Within r2SCAN meta-GGA, trigonal ScZr2OsCu2 in P-3m1, no. 164 is found to have an atomic volume of 17.2 Å³/atom.
PbBi2CuO5 in P-1 was studied in r2SCAN meta-GGA, where its atomic volume equals 17.6 Å³/atom.
hexagonal LiEuAs in P-62m, no. 189 was studied in GGA-PBE, where its highest magnetic moment on any atom equals 6.78 Bohr magnetons, its μ0M equals 1.21 T, its absolute value of the spin polarization at EF equals 100 % and its energy gain of the FM state over the most stable alternative spin configuration equals 18 meV per magnetic atom.
Within r2SCAN meta-GGA, orthorhombic CsYZnS3 in Cmcm, no. 63 is found to have an E_form of -1.78 eV/atom.
Within r2SCAN+rVV10, orthorhombic MnNiGe in Pnma is found to have a highest magnetic moment on any atom of 3.47 Bohr magnetons, a μ0M of 0.98 T, an absolute value of the spin polarization at EF of 14 % and an energy gain of the FM state over the most stable alternative spin configuration of 17 meV per magnetic atom.
Within r2SCAN+rVV10 (on a learned potential's structures, which DFT didn't relax again where its forces were small, with any size correction from that potential's own relaxations), magnesium scandium sulfide thiospinel (ion: Mg, by: vacancy, directions: 1) is found to have a migration energy for vacancy-mediated Mg diffusion along the most favorable pathway of 0.47 eV.
CsIF in R-3m was studied in r2SCAN+rVV10, where its calculated minimum direct energy gap equals 2.52 eV.
Within r2SCAN+rVV10, orthorhombic LiSrAs in Pnma, no. 62 is found to have a mass density of 4.10 g/cm3, an energy relative to competing phases of -68 meV per atom and a cohesive energy Ec of 3.43 eV/atom.
Within r2SCAN meta-GGA, Hf2Mo3Os in P63/mmc is found to have a mass density of 13.19 g/cm3, a cohesive energy Ec of 6.56 eV/atom and a N(EF) of 0.65 per eV per atom.
Within PBEsol+DMFT at 600 K with a fixed double counting, paramagnetic, SrLaCuCoO5 in Pmm2 (double counting: fixed, kelvin: 600) is found to have a largest persistent on-site moment along one axis in the paramagnetic DMFT solution of 1.7 Bohr magnetons and a largest DMFT instantaneous on-site magnetic moment (z component) of 2.06 Bohr magnetons.
Within r2SCAN meta-GGA, Mn2FeGaN in C2/m is found to have a mass density of 6.93 g/cm3, an energy relative to competing phases of 52 meV per atom, a cohesive energy Ec of 4.08 eV/atom and a N(EF) of 0.34 per eV per atom.
Within r2SCAN+rVV10, NaGaBr2Cl2 in Cmcm is found to have an atomic volume of 27.8 Å³/atom.